Computed values

- MgZn2As2 (P-3m1), temperature: 600, bands: hse06, carriers: electrons, doping: 19: AMSET without the carriers' screening of phonons (r2SCAN's bands fitted to HSE06's, with spin-orbit coupling) AMSET electron drift mobility at T = 600 K 115 cm² V⁻¹ s⁻¹, electron mobility μe at 600 K along the second-highest-mobility axis (AMSET) 112 cm² V⁻¹ s⁻¹, ratio of POP to total scattering rate for electrons in the pristine crystal at T = 600 K 95 %, 1/τ_POP (electrons, pure crystal, 600 K) 74.8 per ps, AMSET carrier mobility at an n-type doping level of 10¹⁹ cm⁻³ and T = 600 K 105 cm² V⁻¹ s⁻¹, electrical conductivity at an electron concentration of 10¹⁹ cm⁻³ and 600 K (AMSET) 168 S/cm
- Rb2Na2Sn2Sb2BrCl (P-3m1): AMSET without the carriers' screening of phonons (r2SCAN's bands fitted to HSE06's, with spin-orbit coupling) AMSET electron drift mobility at T = 600 K 32 cm² V⁻¹ s⁻¹, AMSET power factor at 600 K and optimal electron doping 21.4 μW/(cm K²), Seebeck coefficient calculated with AMSET at 600 K and an electron concentration of 10¹⁹ cm⁻³ -417 uV/K, peak n-type ZT at 600 K with an assumed lattice thermal conductivity 0.85, electron mobility μe at 600 K along the second-highest-mobility axis (AMSET) 47 cm² V⁻¹ s⁻¹, 1/τ_POP (electrons, pure crystal, 600 K) 135.2 per ps
- monoclinic ordered CdSbAs0.25P0.75 (C2, monoclinic), temperature: 600, bands: hse06, carriers: electrons, doping: 19: AMSET without the carriers' screening of phonons (r2SCAN's bands fitted to HSE06's, with spin-orbit coupling) AMSET electron drift mobility at T = 600 K 51 cm² V⁻¹ s⁻¹, electron mobility μe at 600 K along the second-highest-mobility axis (AMSET) 58 cm² V⁻¹ s⁻¹, ratio of POP to total scattering rate for electrons in the pristine crystal at T = 600 K 95 %, 1/τ_POP (electrons, pure crystal, 600 K) 51.6 per ps, AMSET carrier mobility at an n-type doping level of 10¹⁹ cm⁻³ and T = 600 K 38 cm² V⁻¹ s⁻¹, electrical conductivity at an electron concentration of 10¹⁹ cm⁻³ and 600 K (AMSET) 60 S/cm
- Ag2BeSiTe4 (I-4), temperature: 600, bands: hse06, carriers: electrons, doping: 19: AMSET without the carriers' screening of phonons (r2SCAN's bands fitted to HSE06's, with spin-orbit coupling) AMSET electron drift mobility at T = 600 K 66 cm² V⁻¹ s⁻¹, electron mobility μe at 600 K along the second-highest-mobility axis (AMSET) 71 cm² V⁻¹ s⁻¹, ratio of POP to total scattering rate for electrons in the pristine crystal at T = 600 K 85 %, 1/τ_POP (electrons, pure crystal, 600 K) 51.9 per ps, AMSET carrier mobility at an n-type doping level of 10¹⁹ cm⁻³ and T = 600 K 47 cm² V⁻¹ s⁻¹, electrical conductivity at an electron concentration of 10¹⁹ cm⁻³ and 600 K (AMSET) 76 S/cm